DFT results

compound  space group  method  remark  magnetic moment per atom [μ_B/atom]
Hf₁₈C₁₂Te₅  P6̄2m, #189  r2SCAN  the magnetic order is undecided  0.03
Hf₃NiPt₂  C2/c, #15  r2SCAN  -  0.00
Hf₇SnB₁₂Sb  P3m1, #156  PBEsol  -  0.00
CsSc₂ThTe₂  Amm2, #38  r2SCAN  -  0.00
V2MoO7  Pa-3  r²SCAN+U  -  0.20
HfZr₃Sn₄O₁₂  P1, #1  r2SCAN  -  0.00
Y2MoO6  P321  r²SCAN+U  -  0.00
LaFeSi₂  Cmcm, #63  r2SCAN  -  0.00
Sr₂CuRuO₆  Cm, #8  r2SCAN  the magnetic order is undecided  0.00
Ta₂InC  P6₃/mmc, #194  r2SCAN  -  0.00
Cu₃PO₄  Pmn2₁, #31  r²SCAN+U+rVV10  -  0.00
LiSm2CuO2Se2  P-4m2  r2SCAN  4f moments left out  0.00
Tl₂Zn₃S₄  Ibam, #72  r2SCAN  -  0.00
Hf₇Ta₅N₁₈  P3, #143  r2SCAN  the magnetic order is undecided  0.03
Zr₃Ta₂C₂N₂  P3̄m1, #164  r2SCAN  -  0.00
YMo₁₉O₅₉  P1, #1  r²SCAN+U  the magnetic order is undecided  0.01
MgSnF₄  P1̄, #2  r2SCAN  -  0.00
Ag₂S  P2₁2₁2₁, #19  HSE06  -  0.00
CsHf2Ti4GaSi9Te2  P-4m2  r²SCAN+rVV10  -  0.00
Ni₆RuZn  P4/mmm, #123  r2SCAN  -  0.69
Mg₂CuZn₃  P6₃/mmc, #194  r2SCAN  -  0.00
Bi₂Zr₆N₅  R3̄m, #166  r²SCAN+rVV10  -  0.00
Ga9Ge2SiBiAs5  Cm  r2SCAN  -  0.00
LiPd  Pnma, #62  r2SCAN  -  0.00